Relaxed structures from a DFT study of a Si vacancy near the interface of SiO2 on relaxed Si0.75Ge0.25(001)

They can include metastable forms and reference structures, such as a clean host or a free molecule. Learned potentials proposed many of the starting structures, and made any amorphous part.

A periodic cell (Ge24H4O72Si111, charge +2), relaxed in r2SCAN:
211
Lattice="10.9898 0 0 0 10.9898 0 0.0872 0.6446 30.3031" pbc="T T T"
H 2.762 8.354 0.062
O 10.686 5.231 0.157
O 10.933 0.362 0.336
O 3.528 10.967 0.391
Ge 6.629 1.204 0.535
O 5.3 9.139 0.456
Ge 1.754 7.324 0.553
Si 4.705 4.713 0.71
Si 6.578 6.277 0.733
Si 0.968 1.542 0.823
Si 9.879 10.19 0.81
Si 9.519 4.374 0.887
Si 5.791 8.245 1.74
Si 2.759 0.419 1.8
Si 5.624 2.91 1.932
Si 2.897 5.707 1.908
Si 0.14 8.5 1.938
Si 8.219 0.216 2.067
Si 10.837 2.973 2.194
Si 8.23 5.678 2.264
Si 1.568 9.836 3.242
Si 4.18 1.619 3.267
Si 1.467 4.334 3.273
Si 4.238 7.106 3.261
Si 9.719 7.152 3.329
Si 6.968 9.671 3.291
Si 9.553 1.554 3.497
Si 6.963 4.159 3.466
Ge 5.53 0.123 4.61
Ge 0.099 0.146 4.679
Si 2.834 2.97 4.664
Ge 5.547 5.647 4.694
Ge 0.08 5.698 4.678
Si 2.887 8.476 4.658
Si 8.373 8.457 4.733
Si 8.306 2.918 4.897
Ge 6.904 1.487 6.137
Ge 1.48 1.583 6.083
Si 4.168 4.29 6.107
Si 9.723 4.319 6.14
Ge 6.999 7.04 6.092
Ge 1.495 7.094 6.066
Si 4.197 9.8 6.094
Si 9.72 9.788 6.124
Si 5.577 8.434 7.435
Si 2.853 0.185 7.481
Si 0.097 2.947 7.481
Si 5.546 2.922 7.48
Si 2.83 5.676 7.462
Si 8.367 5.671 7.511
Si 0.099 8.439 7.486
Si 8.354 11.148 7.486
Si 9.709 1.565 8.818
Si 1.486 4.295 8.83
Si 6.976 4.266 8.813
Si 4.204 7.064 8.785
Si 1.492 9.784 8.836
Si 6.969 9.765 8.797
Si 4.18 1.587 8.866
Si 9.742 7.056 8.859
Si 8.37 2.937 10.182
Si 2.842 2.986 10.236
Ge 0.116 5.631 10.249
Ge 5.544 5.648 10.159
Si 2.865 8.402 10.19
Si 8.355 8.463 10.157
Ge 0.103 11.171 10.208
Ge 5.618 11.166 10.187
Ge 6.994 7.014 11.538
Ge 1.494 1.603 11.637
Ge 7.013 1.582 11.605
Si 4.204 4.339 11.65
Si 9.697 4.259 11.617
Si 4.177 9.782 11.569
Si 9.689 9.777 11.561
Ge 1.572 7.019 11.686
Si 5.776 8.602 12.768
Si 5.591 2.975 12.941
Si 8.317 5.63 12.947
Si 11.004 8.357 12.89
Si 0.1 2.978 13.024
Si 2.897 11.168 12.966
Si 8.415 11.187 12.955
Si 2.936 5.641 13.204
Si 1.419 9.731 14.113
Si 4.289 1.585 14.297
Si 9.7 1.618 14.346
Si 6.826 4.432 14.32
Si 9.687 6.953 14.292
Si 7.052 9.785 14.299
Si 1.482 4.262 14.489
Si 8.256 3.048 15.623
Ge 5.199 5.894 15.579
Si 8.344 8.338 15.625
Si 2.61 8.403 15.647
Ge 0.085 11.083 15.627
Ge 5.714 11.181 15.659
Si 2.841 2.766 15.752
Ge 0.057 5.684 15.841
Ge 3.842 10.072 16.722
Si 2.034 0.736 16.834
Si 10.092 9.314 16.87
Si 7.112 1.602 17.019
Si 4.134 4.267 17.046
Si 0.845 7.656 17.019
Si 6.788 7.274 17.057
Ge 9.7 4.126 17.197
H 10.683 3.047 17.66
O 8.344 0.991 17.934
O 7.413 6.072 17.956
O 3.158 5.046 18.146
O 6.276 8.399 18.133
H 3.999 9.689 18.177
Si 5.444 2.667 18.253
O 9.697 9.779 18.394
O 1.878 0.6 18.483
O 4.3 1.548 18.624
O 1.064 7.569 18.654
Si 8.618 5.448 18.864
Si 8.8 10.94 19.094
O 2.136 2.924 19.331
O 0.754 5.08 19.291
O 9.66 6.615 19.333
Si 2.876 1.507 19.405
Si 2.253 4.506 19.392
Si 6.412 9.04 19.631
O 7.425 10.293 19.645
O 6.034 3.164 19.664
Si 0.261 6.58 19.668
O 4.952 9.553 20.135
O 9.668 0.69 20.244
O 7.972 4.805 20.199
Si 6.547 4.247 20.74
O 6.945 7.949 20.708
O 2.882 4.894 20.813
O 5.44 5.418 20.81
O 3.679 7.373 20.838
O 3.146 1.08 20.919
O 0.629 6.875 21.194
Si 4.009 5.887 21.384
Si 4.129 8.838 21.354
Si 10.253 11.308 21.724
O 2.833 9.669 21.806
O 0.854 0.528 21.913
O 9.976 9.731 21.905
O 6.732 3.481 22.13
Si 2.429 11.217 22.099
Si 6.698 7.996 22.326
O 5.213 8.629 22.559
Si 0.35 6.615 22.767
O 9.46 1.147 22.851
O 6.85 6.51 22.914
O 3.963 5.846 22.987
O 10.856 5.117 23.138
O 10.034 7.468 23.138
O 7.778 8.933 23.053
Si 9.384 8.922 23.165
O 2.976 0.598 23.566
Si 6.32 3.102 23.649
O 1.681 6.971 23.623
O 4.983 2.217 23.711
Si 3.042 6.323 24.237
Si 9.045 1.832 24.259
O 7.487 2.197 24.261
Si 7 5.861 24.396
O 9.922 3.15 24.468
O 6.132 4.493 24.462
Si 9.999 4.745 24.47
Si 3.928 1.392 24.613
O 8.543 5.441 24.568
O 9.781 9.524 24.573
O 2.752 5.033 25.144
O 3.846 7.407 25.126
O 3.015 2.448 25.416
O 9.287 0.88 25.532
O 6.448 6.954 25.466
O 4.653 11.435 25.721
O 10.81 5.22 25.78
Si 9.994 10.463 25.829
O 0.602 10.638 26.013
Si 3.139 3.862 26.172
Si 5.083 7.523 26.177
O 5.178 9.059 26.674
O 4.586 4.052 26.87
Si 4.467 10.475 27.027
O 9.362 9.78 27.157
O 2.879 10.3 27.283
O 2.135 3.88 27.411
Si 10.565 5.163 27.365
Si 1.386 10.86 27.409
O 4.834 6.599 27.484
O 9.074 5.7 27.719
O 1.273 1.427 27.772
O 10.688 3.647 27.97
Si 5.125 5.084 27.986
O 0.669 6.173 28.032
O 6.699 4.735 28.121
Si 1.142 2.949 28.247
O 5.055 11.077 28.439
O 0.607 9.998 28.541
Si 10.039 9.513 28.595
Si 7.941 5.463 28.837
O 10.085 7.977 29.057
Si 0.329 6.971 29.401
O 4.438 4.936 29.453
O 7.369 6.839 29.524
H 7.459 2.394 29.631
O 9.234 10.324 29.738
O 1.542 3.014 29.81
O 8.563 4.515 30.02
Si 5.078 11.224 30.07

A periodic cell (Ge24H4O72Si111, charge +2), relaxed in r2SCAN:
211
Lattice="10.9898 0 0 0 10.9898 0 0.0872 0.6446 30.3031" pbc="T T T"
H 2.765 8.345 0.055
O 10.682 5.23 0.154
O 10.938 0.361 0.328
O 5.303 9.131 0.45
O 3.531 10.958 0.388
Ge 6.631 1.198 0.531
Ge 1.756 7.317 0.546
Si 4.707 4.705 0.706
Si 6.582 6.268 0.728
Si 0.973 1.538 0.824
Si 9.884 10.186 0.797
Si 9.522 4.366 0.886
Si 5.795 8.237 1.733
Si 2.762 0.41 1.797
Si 5.626 2.903 1.928
Si 2.899 5.7 1.902
Si 0.142 8.494 1.93
Si 8.223 0.209 2.058
Si 10.84 2.966 2.194
Si 8.231 5.67 2.262
Si 1.57 9.827 3.237
Si 4.183 1.611 3.264
Si 1.471 4.328 3.27
Si 4.24 7.098 3.255
Si 9.721 7.146 3.323
Si 6.971 9.664 3.284
Si 9.554 1.546 3.492
Si 6.964 4.151 3.463
Ge 5.533 0.115 4.604
Ge 0.101 0.137 4.673
Si 2.836 2.962 4.66
Ge 5.547 5.639 4.69
Ge 0.082 5.692 4.672
Si 2.889 8.467 4.652
Si 8.375 8.45 4.727
Si 8.308 2.91 4.892
Ge 6.905 1.478 6.133
Ge 1.481 1.575 6.077
Si 4.169 4.282 6.104
Si 9.724 4.312 6.134
Ge 6.999 7.034 6.086
Ge 1.497 7.087 6.062
Si 4.199 9.793 6.088
Si 9.721 9.78 6.12
Si 5.579 8.428 7.43
Si 2.853 0.177 7.474
Si 0.097 2.938 7.475
Si 5.547 2.913 7.475
Si 2.831 5.668 7.457
Si 8.366 5.663 7.503
Si 0.1 8.432 7.481
Si 8.355 11.14 7.482
Si 9.71 1.558 8.814
Si 1.487 4.286 8.824
Si 6.977 4.259 8.808
Si 4.205 7.057 8.78
Si 1.493 9.777 8.831
Si 6.97 9.758 8.794
Si 4.181 1.577 8.861
Si 9.738 7.05 8.851
Si 8.37 2.928 10.177
Si 2.84 2.973 10.229
Ge 0.108 5.62 10.236
Ge 5.546 5.641 10.153
Si 2.867 8.397 10.183
Si 8.355 8.456 10.155
Ge 0.103 11.163 10.203
Ge 5.619 11.159 10.184
Ge 6.995 7.006 11.536
Ge 1.495 1.591 11.634
Ge 7.012 1.577 11.604
Si 9.696 4.249 11.614
Si 4.206 4.329 11.64
Si 4.181 9.773 11.568
Si 9.689 9.773 11.559
Ge 1.558 7.016 11.667
Si 5.779 8.593 12.769
Si 5.592 2.972 12.942
Si 8.32 5.623 12.944
Si 11.004 8.353 12.888
Si 0.099 2.965 13.02
Si 2.9 11.158 12.964
Si 8.414 11.18 12.954
Si 2.898 5.619 13.163
Si 1.431 9.714 14.113
Si 4.293 1.577 14.294
Si 9.703 1.607 14.345
Si 6.828 4.431 14.32
Si 9.691 6.946 14.289
Si 7.056 9.776 14.301
Si 1.479 4.25 14.487
Si 8.26 3.044 15.622
Ge 5.22 5.901 15.603
Si 8.354 8.332 15.626
Si 2.635 8.371 15.632
Ge 0.097 11.074 15.623
Si 2.848 2.761 15.75
Ge 5.715 11.171 15.659
Ge 0.059 5.677 15.84
Ge 3.841 10.061 16.716
Si 2.043 0.732 16.832
Si 10.106 9.307 16.868
Si 7.117 1.593 17.013
Si 4.142 4.262 17.046
Si 0.861 7.647 17.012
Si 6.805 7.274 17.07
Ge 9.705 4.12 17.198
H 10.689 3.041 17.657
O 8.354 0.982 17.922
O 7.426 6.07 17.969
O 3.165 5.038 18.146
O 6.293 8.4 18.143
H 4.004 9.676 18.171
Si 5.453 2.66 18.251
O 9.704 9.771 18.39
O 1.886 0.596 18.481
O 4.307 1.546 18.63
O 1.079 7.561 18.648
Si 8.632 5.443 18.872
Si 8.811 10.937 19.087
O 2.14 2.918 19.337
O 0.763 5.075 19.292
O 9.674 6.612 19.337
Si 2.881 1.502 19.406
Si 2.261 4.5 19.394
Si 6.427 9.046 19.639
O 7.436 10.3 19.648
O 6.055 3.163 19.655
Si 0.276 6.577 19.666
O 4.966 9.555 20.142
O 9.685 0.693 20.23
O 7.988 4.801 20.209
Si 6.559 4.243 20.738
O 6.965 7.959 20.721
O 2.894 4.892 20.812
O 5.452 5.413 20.803
O 3.697 7.371 20.84
O 3.147 1.071 20.92
O 0.647 6.873 21.192
Si 4.023 5.883 21.381
Si 4.143 8.836 21.36
Si 10.255 11.299 21.713
O 2.843 9.661 21.812
O 0.855 0.509 21.916
O 9.962 9.722 21.881
O 6.73 3.473 22.127
Si 2.432 11.208 22.101
Si 6.71 7.998 22.337
O 5.226 8.631 22.566
O 9.455 1.135 22.837
Si 0.366 6.613 22.765
O 6.855 6.506 22.914
O 3.977 5.839 22.985
O 10.871 5.116 23.136
O 10.05 7.467 23.133
O 7.79 8.923 23.081
Si 9.399 8.92 23.159
O 2.977 0.595 23.567
Si 6.322 3.096 23.647
O 1.696 6.968 23.621
O 4.979 2.221 23.715
Si 9.043 1.824 24.245
Si 3.055 6.316 24.235
O 7.484 2.181 24.253
O 9.917 3.145 24.442
Si 7.013 5.858 24.395
O 6.148 4.488 24.463
Si 10.008 4.739 24.463
O 9.833 9.538 24.549
Si 3.928 1.387 24.615
O 8.558 5.445 24.565
O 2.762 5.024 25.138
O 3.859 7.398 25.126
O 3.014 2.438 25.424
O 9.292 0.878 25.521
O 6.46 6.948 25.468
O 4.656 11.427 25.718
O 10.819 5.194 25.779
Si 10.014 10.468 25.817
O 0.617 10.663 26.015
Si 3.145 3.856 26.171
Si 5.095 7.515 26.177
O 5.192 9.052 26.673
O 4.595 4.044 26.864
Si 4.476 10.466 27.024
O 9.38 9.772 27.138
O 2.889 10.279 27.279
O 2.145 3.883 27.414
Si 10.572 5.144 27.364
Si 1.403 10.859 27.413
O 4.845 6.591 27.484
O 9.081 5.68 27.717
O 1.317 1.422 27.795
O 10.7 3.629 27.971
Si 5.132 5.074 27.983
O 0.672 6.159 28.03
O 6.705 4.722 28.121
Si 1.161 2.946 28.255
O 5.06 11.073 28.436
O 0.615 9.993 28.536
Si 10.048 9.508 28.581
Si 7.948 5.448 28.835
O 10.09 7.971 29.041
O 4.441 4.926 29.449
Si 0.33 6.963 29.394
O 7.377 6.827 29.521
H 7.457 2.387 29.624
O 9.242 10.321 29.722
O 1.553 3.022 29.82
O 8.568 4.501 30.02
Si 5.081 11.217 30.067

A periodic cell (Ge24H4O72Si111), relaxed in r2SCAN:
211
Lattice="10.9898 0 0 0 10.9898 0 0.0872 0.6446 30.3031" pbc="T T T"
O 10.647 5.228 0.146
H 2.755 8.324 0.075
O 10.957 0.353 0.329
O 3.517 10.937 0.399
Ge 6.624 1.172 0.544
O 5.295 9.108 0.456
Ge 1.753 7.3 0.593
Si 4.708 4.697 0.713
Si 0.984 1.534 0.846
Si 6.578 6.263 0.764
Si 9.896 10.186 0.813
Si 9.504 4.355 0.902
Si 2.76 0.387 1.823
Si 5.781 8.223 1.759
Si 5.616 2.882 1.935
Si 2.902 5.67 1.926
Si 0.134 8.483 1.959
Si 8.225 0.188 2.073
Si 10.832 2.951 2.204
Si 8.225 5.648 2.289
Si 4.186 1.581 3.286
Si 1.467 4.3 3.296
Si 4.241 7.067 3.278
Si 6.976 9.643 3.305
Si 1.57 9.805 3.269
Si 9.721 7.121 3.353
Si 9.555 1.524 3.511
Si 6.953 4.122 3.482
Ge 5.539 11.076 4.637
Ge 0.096 0.108 4.704
Si 2.834 2.926 4.685
Ge 5.544 5.604 4.723
Ge 0.086 5.666 4.705
Si 2.885 8.421 4.676
Si 8.374 8.419 4.758
Si 8.3 2.879 4.91
Ge 1.491 1.528 6.107
Si 4.164 4.246 6.136
Ge 7.008 6.992 6.119
Ge 1.494 7.056 6.111
Si 4.215 9.726 6.104
Ge 6.908 1.453 6.172
Si 9.717 4.278 6.153
Si 9.724 9.743 6.16
Si 0.096 2.901 7.484
Si 5.534 2.877 7.518
Si 2.835 5.63 7.5
Si 8.379 5.629 7.544
Si 0.094 8.386 7.543
Si 5.591 8.37 7.475
Si 2.865 11.079 7.479
Si 8.347 11.093 7.519
Si 9.721 1.516 8.825
Si 1.469 4.244 8.842
Si 6.967 4.246 8.845
Si 4.219 7.002 8.842
Si 6.982 9.7 8.845
Si 4.192 1.466 8.855
Si 9.725 7.012 8.933
Si 1.528 9.708 8.885
Si 2.823 2.851 10.161
Si 8.37 2.894 10.167
Ge 5.58 11.044 10.236
Ge 0.118 11.109 10.208
Ge 0.144 5.598 10.307
Ge 5.561 5.612 10.252
Si 2.908 8.333 10.28
Si 8.319 8.389 10.263
Si 4.188 4.124 11.549
Ge 1.487 1.547 11.645
Ge 7.055 1.477 11.551
Si 9.664 4.227 11.615
Si 9.763 9.705 11.587
Ge 6.901 7.067 11.712
Si 4.224 9.684 11.703
Ge 1.654 6.901 11.785
Si 5.607 2.82 12.861
Si 8.496 11.167 12.926
Si 0.045 2.918 13.005
Si 8.297 5.61 12.955
Si 0.102 8.302 12.953
Si 2.87 11.102 12.979
Si 2.975 5.287 13.179
Si 5.611 8.487 13.235
Si 6.735 4.372 14.203
Si 1.386 9.765 14.233
Si 4.31 1.474 14.285
Si 9.717 6.92 14.294
Si 7.168 9.866 14.268
Si 9.649 1.637 14.351
Si 1.428 4.076 14.483
Ge 4.651 5.458 14.995
Ge 4.794 7.812 15.534
Si 8.231 3.144 15.554
Si 8.424 8.392 15.575
Si 2.752 2.456 15.73
Ge 10.979 11.122 15.679
Ge 5.874 11.265 15.678
Ge 0.198 5.766 15.817
Si 2.662 9.032 16.068
H 5.005 10.421 16.617
Si 2.063 11.344 16.822
Si 3.978 4.086 16.864
Si 10.055 9.343 16.92
Si 7.183 1.741 17.032
Ge 9.624 4.334 17.069
Si 6.766 7.716 17.051
Si 0.902 7.809 17.073
H 10.448 3.217 17.715
O 7.218 6.38 17.918
O 8.38 1.136 18.001
O 3.045 4.95 17.956
Si 5.408 2.71 18.167
O 6.529 8.868 18.186
O 9.563 9.822 18.433
O 2.065 11.367 18.488
O 4.381 1.498 18.591
Si 8.459 5.632 18.7
O 1.052 7.543 18.706
Si 8.824 11.077 19.145
O 2.143 2.838 19.237
Si 2.95 1.442 19.34
Si 2.214 4.438 19.258
O 0.707 5.017 19.252
O 9.611 6.644 19.292
O 5.772 3.364 19.6
Si 0.208 6.519 19.631
Si 6.492 9.32 19.725
O 7.468 10.595 19.907
O 7.851 4.885 20.014
O 9.815 0.784 20.231
O 4.96 9.67 20.159
Si 6.453 4.37 20.638
O 2.919 4.911 20.628
O 7.006 8.138 20.727
O 5.437 5.604 20.842
O 3.617 7.458 20.784
O 3.181 1.115 20.901
O 0.574 6.76 21.179
Si 3.936 5.958 21.293
Si 4.128 8.892 21.327
Si 10.307 11.379 21.726
O 2.838 9.711 21.82
O 9.979 9.81 21.924
O 0.896 0.584 21.969
O 6.681 3.558 22.011
Si 2.473 11.268 22.09
Si 6.716 8.086 22.328
O 5.197 8.636 22.545
Si 0.265 6.596 22.748
O 9.499 1.238 22.832
O 3.815 5.87 22.898
O 6.922 6.596 22.897
O 9.949 7.481 23.051
O 7.765 9.034 23.106
O 10.773 5.109 23.173
Si 9.378 8.967 23.155
Si 6.296 3.181 23.535
O 3.023 0.625 23.565
O 1.572 6.977 23.642
O 4.979 2.276 23.672
O 7.479 2.297 24.147
Si 9.013 1.866 24.236
Si 2.963 6.336 24.195
O 6.088 4.566 24.356
Si 6.989 5.912 24.363
Si 9.963 4.748 24.53
Si 3.96 1.437 24.602
O 9.902 3.149 24.591
O 8.507 5.446 24.627
O 9.858 9.481 24.578
O 2.723 5.043 25.119
O 3.8 7.405 25.081
O 3.032 2.472 25.417
O 6.407 6.986 25.434
O 9.135 0.827 25.46
O 4.702 11.495 25.717
O 10.802 5.249 25.81
Si 9.954 10.481 25.806
O 0.54 10.787 25.997
Si 5.034 7.54 26.135
Si 3.141 3.893 26.161
O 5.135 9.081 26.616
O 4.598 4.102 26.834
Si 4.456 10.505 26.995
O 9.358 9.788 27.145
O 2.856 10.344 27.174
O 2.162 3.908 27.422
Si 10.577 5.181 27.398
Si 1.375 10.916 27.374
O 4.807 6.632 27.459
O 1.321 1.463 27.805
O 9.086 5.709 27.752
O 10.717 3.664 27.995
Si 5.125 5.123 27.971
O 6.701 4.779 28.095
O 0.689 6.186 28.053
Si 1.178 2.982 28.28
O 5.017 11.051 28.438
O 0.62 10.012 28.486
Si 10.056 9.526 28.578
Si 7.94 5.469 28.857
O 10.106 7.994 29.042
O 4.447 4.956 29.436
Si 0.332 6.978 29.426
O 7.375 6.842 29.548
H 7.442 2.357 29.627
O 9.261 10.34 29.722
O 1.571 3.032 29.842
O 8.543 4.497 30.027
Si 5.066 11.194 30.079

A periodic cell (Ge24H4O72Si111), relaxed in r2SCAN:
211
Lattice="10.9898 0 0 0 10.9898 0 0.0872 0.6446 30.3031" pbc="T T T"
H 2.782 8.323 0.007
O 10.69 5.216 0.091
O 10.973 0.347 0.297
O 5.324 9.119 0.42
O 3.554 10.956 0.359
Ge 6.666 1.183 0.516
Ge 1.78 7.299 0.524
Si 4.74 4.688 0.689
Si 6.609 6.261 0.711
Si 1.001 1.526 0.812
Si 9.922 10.177 0.792
Si 9.546 4.357 0.861
Si 5.826 8.225 1.708
Si 2.793 0.401 1.781
Si 5.662 2.89 1.912
Si 2.934 5.684 1.876
Si 0.181 8.482 1.917
Si 8.262 0.198 2.045
Si 10.871 2.96 2.166
Si 8.265 5.662 2.234
Si 4.221 1.592 3.246
Si 1.508 4.312 3.248
Si 4.287 7.079 3.22
Si 1.62 9.813 3.22
Si 9.761 7.129 3.307
Si 7.01 9.646 3.26
Si 7.004 4.14 3.439
Si 9.597 1.536 3.472
Ge 5.578 0.097 4.586
Si 2.877 2.948 4.639
Si 2.953 8.442 4.619
Ge 0.147 0.125 4.651
Ge 5.59 5.624 4.67
Ge 0.13 5.678 4.655
Si 8.416 8.434 4.709
Si 8.349 2.899 4.865
Ge 1.56 7.077 6.029
Ge 6.953 1.468 6.107
Ge 1.532 1.554 6.059
Si 4.216 4.266 6.082
Si 9.765 4.295 6.109
Ge 7.046 7.013 6.071
Si 4.264 9.752 6.068
Si 9.771 9.764 6.097
Si 0.141 2.922 7.446
Si 2.89 5.662 7.432
Si 0.169 8.411 7.444
Si 5.654 8.407 7.44
Si 2.909 11.117 7.433
Si 5.586 2.887 7.454
Si 8.42 5.649 7.486
Si 8.404 11.128 7.454
Si 4.243 1.499 8.81
Si 9.76 1.537 8.791
Si 7.02 4.24 8.78
Si 1.529 4.277 8.776
Si 4.258 7.041 8.78
Si 9.817 7.037 8.811
Si 7.068 9.747 8.8
Si 1.549 9.754 8.817
Si 2.875 2.897 10.108
Si 8.417 2.908 10.148
Ge 5.614 5.623 10.144
Si 8.503 8.45 10.145
Ge 0.18 5.625 10.216
Si 2.92 8.387 10.193
Ge 0.152 11.138 10.188
Ge 5.641 11.084 10.188
Ge 7.101 7.064 11.435
Si 4.21 4.2 11.496
Ge 7.086 1.514 11.557
Ge 1.527 1.594 11.589
Si 9.76 4.236 11.567
Si 4.265 9.707 11.607
Si 9.842 9.743 11.634
Ge 1.625 6.977 11.672
Si 5.637 2.922 12.829
Si 8.399 5.656 12.838
Si 5.721 8.327 12.895
Si 2.947 11.196 12.907
Si 0.11 2.944 13.017
Si 2.97 5.48 13.048
Si 0.221 8.358 13.039
Si 8.463 11.137 12.964
Si 6.769 4.532 14.096
Ge 4.92 6.412 14.174
Si 7.048 9.746 14.216
Si 4.32 1.609 14.255
Si 9.698 6.965 14.297
Si 1.649 9.823 14.279
Si 9.659 1.644 14.368
Si 1.484 4.219 14.479
Si 8.078 3.091 15.576
Si 8.274 8.336 15.613
Ge 5.58 11.018 15.578
Ge 0.096 11.107 15.679
Si 2.915 2.801 15.77
Ge 10.988 5.648 15.855
Ge 3.495 9.566 16.042
Si 4.512 6.954 16.431
H 1.834 8.081 16.407
Si 2.126 0.602 16.872
Si 6.868 1.601 16.945
Si 9.95 9.362 16.899
Si 0.604 7.638 17.105
Ge 9.487 4.206 17.198
Si 3.937 4.587 17.176
Si 6.679 7.506 17.206
H 10.398 3.106 17.757
O 8.079 1.096 17.981
O 7.251 6.274 18.117
Si 5.367 2.933 18.193
O 6.498 8.8 18.203
O 2.764 4.845 18.316
O 9.471 9.896 18.39
O 2.067 0.525 18.525
O 0.996 7.492 18.706
O 4.162 2.021 18.82
Si 8.498 5.604 18.914
Si 8.662 11.095 19.125
O 9.561 6.762 19.375
Si 2.795 1.574 19.523
O 6.305 3.28 19.471
Si 1.942 4.38 19.617
O 0.477 5.043 19.581
O 1.75 2.795 19.676
Si 6.413 9.257 19.74
Si 0.138 6.62 19.76
O 7.373 10.537 19.944
O 9.674 0.797 20.21
O 4.872 9.599 20.152
O 7.945 5.012 20.33
Si 6.55 4.281 20.702
O 6.915 8.072 20.745
O 5.303 5.306 20.792
O 3.65 7.346 20.811
O 2.716 4.87 20.948
O 3.157 1.03 20.991
O 0.561 7.031 21.252
Si 4.07 8.818 21.341
Si 3.911 5.853 21.385
Si 10.206 11.333 21.683
O 2.762 9.611 21.839
O 0.812 0.474 21.927
O 9.836 9.765 21.857
O 6.687 3.424 22.055
Si 2.388 11.167 22.126
Si 6.639 8.029 22.346
O 5.141 8.627 22.569
O 9.439 1.166 22.839
Si 0.304 6.702 22.806
O 6.798 6.515 22.87
O 3.929 5.899 22.995
O 10.807 5.191 23.113
O 7.703 8.933 23.145
O 10 7.549 23.23
Si 9.313 8.987 23.167
O 2.929 0.548 23.605
Si 6.288 3.075 23.58
O 4.958 2.178 23.663
O 1.639 7.007 23.674
Si 9.024 1.863 24.234
O 7.459 2.198 24.232
Si 6.952 5.851 24.344
Si 3.006 6.344 24.25
O 9.89 3.192 24.399
O 6.096 4.475 24.381
Si 9.961 4.783 24.436
O 8.497 5.457 24.549
O 9.753 9.672 24.522
Si 3.915 1.369 24.595
O 2.734 5.028 25.129
O 3.799 7.412 25.168
O 3.031 2.448 25.403
O 6.399 6.927 25.429
O 9.297 0.973 25.551
O 10.79 5.225 25.745
O 4.67 11.433 25.704
Si 9.995 10.543 25.816
O 0.608 10.686 25.988
Si 3.159 3.865 26.151
Si 5.067 7.516 26.178
O 5.197 9.055 26.658
O 4.616 4.073 26.819
Si 4.485 10.471 27.009
O 9.378 9.822 27.131
O 2.893 10.285 27.237
Si 10.583 5.154 27.335
O 2.182 3.882 27.41
Si 1.41 10.868 27.381
O 4.852 6.601 27.497
O 9.094 5.678 27.698
O 1.333 1.431 27.759
O 10.727 3.635 27.928
Si 5.151 5.075 27.969
O 0.694 6.165 27.984
O 6.724 4.723 28.087
Si 1.182 2.951 28.239
O 5.069 11.073 28.415
O 0.63 10 28.502
Si 10.064 9.517 28.562
Si 7.965 5.439 28.821
O 10.115 7.972 28.983
O 4.468 4.896 29.428
Si 0.354 6.964 29.359
O 7.401 6.82 29.495
H 7.481 2.358 29.594
O 9.268 10.311 29.718
O 1.57 3.014 29.798
O 8.585 4.484 29.995
Si 5.108 11.211 30.055
